crystal, case, functional, remark, result
"bare WC(0001), ending in W", "RuO4 adsorbed, 0.88 nm² cell", r²SCAN+rVV10, "a bond of the adsorbed molecule is much longer than in the gas; a lower, reacted state exists", shortest distance from the molecule's O to the surface's W 2.14 Å; elongation of the molecule's most stretched Ru-O bond on adsorption 23 %; net Bader charge of the adsorbed molecule -2.69 e
bare W(110), "H2O adsorbed on a full inhibitor layer of C6H6 (bound by C6H6 → C6H5* + ½ H2; 2.7 per nm²), 1.48 nm² cell", r²SCAN+rVV10, includes a rearrangement of the surface, shortest distance from the molecule's O to the surface's W 2.34 Å; elongation of the molecule's most stretched O-H bond on adsorption 5 %; net Bader charge of the adsorbed molecule -0.06 e